DFT results

Calculations on the reaction (O)2BCl* + H2O → (O)2B(OH)* + HCl (co-reactant's ligand exchange; following O-H* + BCl3 → O-BCl2* + HCl and then O-H* + O-BCl2* → (O)2BCl* + HCl; the grafted B is bonded to two O of the surface) on amorphous SiO2 with a surface OH density of 4.1 nm⁻² (1.45 nm² cell) with RPBE//r²SCAN+rVV10 (remark: r2SCAN+rVV10 missed its lab check on barriers; one patch of a glass that a learned potential made) yield an activation energy from the adsorbed state of 0.50 eV, an ETS relative to the separated reactants of 0.87 eV, a reverse activation energy relative to the adsorbed products of 1.11 eV and an overall activation energy (maximum energy increase from any state to any later state, including desorption) of 0.87 eV.